Simulation summary

DFT-PBE predicts that BeHf (space group Pm-3m) has a net magnetic moment μ of 0.00 μ_B/atom.

DFT (r2SCAN) predicts that Ba2InBS5 (space group Cm) has a net magnetic moment μ of 0.00 μ_B/atom.

r2SCAN+U predicts that Cs3MnO5Si (space group Pmc21) has a net magnetic moment μ of 0.00 μ_B/atom.

DFT (r2SCAN) predicts that CsO8V3 (space group P-3m1) has a net magnetic moment μ of 0.00 μ_B/atom.